PBE0-D3(BJ)//ωB97X-D3(BJ) gives the gas-phase dissociative electron attachment e⁻ + GaCl2(iPr-amd) → GaCl(iPr-amd)⁻ + Cl (iPr-amd: N,N'-diisopropylacetamidinato) (remark: not checked against measurements) a thermochemical onset at 0 K of 2.82 eV.
RPBE//r2SCAN+rVV10 gives the reaction AsH3(g) → AsH2* + H* (dissociative adsorption; AsH2 goes to the Ga atom and H to the N atom) at two bonded surface atoms (bare Ga and bare N) on clean (11-20) GaN (1.14 nm² supercell) (remark: r2SCAN+rVV10 missed its lab check on barriers; a higher saddle may lie on the way) an energy barrier relative to the adsorbed reactants of 1.02 eV, a transition-state energy relative to the separated reactants of 0.85 eV and a reverse barrier height of 1.92 eV.